{"formula": "MgMnTe2", "sg": "P-4m2", "xc": "DFT (r2SCAN)", "bulk modulus B [GPa]": 39}
{"formula": "hexagonal lanthanum nickel antimonide (LaNiSb)", "sg": "P6_3/mmc, No. 194", "xc": "DFT (r2SCAN)", "magnetization M [μ_B/atom]": 0.0}
{"formula": "tetragonal Rb4OBr2", "sg": "I4/mmm, No. 139", "xc": "DFT (r2SCAN)", "high-frequency dielectric constant ε∞ (r2SCAN)": 2.60}
{"formula": "B2 RuAl", "sg": "Pm-3m", "xc": "r2SCAN+DMFT at 600 K with a fixed double counting", "magnetic-ion PDOS normalized to the total DOS at the poorer DMFT gap edge (0 when the gap is absent or determined by a wide band) [%]": 0.00}
{"formula": "cubic zinc titanium fluoride (ZnTiF6)", "sg": "Fm-3m, No. 225", "xc": "DFT (r2SCAN)", "modulus of elasticity in shear [GPa]": 37, "Young's modulus [GPa]": 99}
{"formula": "tetragonal magnesium beryllium nitride (Mg2BeN2)", "sg": "I4/mmm, No. 139", "xc": "DFT (r2SCAN)", "modulus of elasticity in shear [GPa]": 69, "Young's modulus [GPa]": 175}
{"formula": "tetragonal Si2BP", "sg": "I-42d, No. 122", "xc": "r2SCANh", "computed minimum direct band gap [eV]": 1.00, "crystallographic density Dx [g/cm^3]": 2.69, "ΔE vs. competing phases [meV/atom]": 40}
{"formula": "monoclinic CuGaOS", "sg": "P2_1/c, No. 14", "xc": "DFT (r2SCAN)", "magnetization M [μ_B/atom]": 0.0}
{"formula": "spinel MgCr2S4", "xc": "DFT (r2SCAN)", "average volume per atom [A^3/atom]": 19}
{"formula": "Cd2ZnTe2Se", "sg": "P3m1", "xc": "r2SCAN+rVV10", "computed Eg [eV]": 0.9}
{"formula": "cubic perovskite BaNbO3", "sg": "Pm-3m, No. 221", "xc": "DFT (r2SCAN)", "modulus of elasticity in shear [GPa]": 99, "Young's modulus [GPa]": 253}
{"formula": "Na2HgSe2", "sg": "I4/mmm", "xc": "DFT (r2SCAN)", "magnetization M [μ_B/atom]": 0.0}
{"formula": "tetragonal nickel manganese oxide (Ni18MnO20)", "sg": "I4/mmm, No. 139", "xc": "r2SCAN+U", "bulk modulus B [GPa]": 201}
{"formula": "monoclinic H2S5", "sg": "C2/c, No. 15", "xc": "DFT (r2SCAN)", "high-frequency dielectric constant ε∞ (r2SCAN)": 3.83}
{"formula": "monoclinic P4N4F8", "sg": "P2_1/c, No. 14", "xc": "hybrid DFT (HSE06)", "computed Eg [eV]": 7.1}
{"formula": "dolomite-type SrSn(BO3)2", "xc": "DFT (r2SCAN)", "high-frequency dielectric constant ε∞ (r2SCAN)": 3.01}
{"formula": "rhombohedral Y4GeS3", "sg": "R-3m, No. 166", "case": "temperature: 300", "xc": "DFT (r2SCAN)", "four-phonon contribution to the total scattering rate of heat-carrying phonons at room temperature (BTE, r2SCAN) [%]": 8.5, "cutoff MFP giving half of the total lattice thermal conductivity at room temperature by the BTE with the r2SCAN meta-GGA [nm]": 64.4}
{"formula": "tetragonal Ra8Y4CuMo3O24", "sg": "I4/mmm, No. 139", "xc": "r2SCAN+U+rVV10", "modulus of elasticity in shear [GPa]": 73, "Young's modulus [GPa]": 186}
{"formula": "alpha-MnMoO4-type CrVO4", "sg": "C2/m", "xc": "r2SCAN+U", "crystallographic density Dx [g/cm^3]": 3.93, "ΔE vs. competing phases [meV/atom]": 12}
{"formula": "CuMnCl3", "sg": "R-3", "xc": "the RPA on the spins' coupling (on r2SCAN+U's orbitals)", "remark": "too small to rank the orders", "RPA energy difference ΔE = E(AFM) − E(FM) [meV per magnetic atom]": 0.0}
{"formula": "tetragonal copper aluminum tin selenide (CuAlSnSe4)", "sg": "I-4, No. 82", "xc": "hybrid DFT (HSE06)", "computed minimum direct band gap [eV]": 1.59}
{"formula": "BiSbTe3", "sg": "R3m", "xc": "r2SCAN+rVV10", "bulk modulus B [GPa]": 30}
{"formula": "tetragonal barium titanium oxide (Ba4Ti3O10)", "sg": "I4/mmm, No. 139", "xc": "r2SCAN+rVV10", "average volume per atom [A^3/atom]": 14}
{"formula": "tetragonal Ba2Tl intermetallic", "sg": "I4/mmm, No. 139", "xc": "optB86b-vdW", "magnetization M [μ_B/atom]": 0.0}